First-principles data

DFT-PBEsol predicts that a manganese dopant on a nickel site in Ga4NiPd3 (#146) (sublattice concentration 1/4) has an electronic density of states near the Fermi level (within about 0.4 eV) of 0.316 states/eV per atom, a near-EF spin polarization of -14.51 %, a total spin moment ms of the cell of 4.047 μB and a maximum atom-resolved spin moment of 3.446 μB.